Computed values

Crystal  System  Theory  Remark  ETS − EIS, with the adsorbed reactant as initial state [eV]
the reaction CuI* → Cu* + I* on Al-terminated θ-CuAl2(001) precovered with 15.7 Al per nm²  1.46 nm² cell  optB88-vdW//rev-vdW-DF2  the same calculation in rev-vdW-DF2 missed its lab check on clean surfaces' barriers; the surface itself rearranges; it may split as it lands  0.01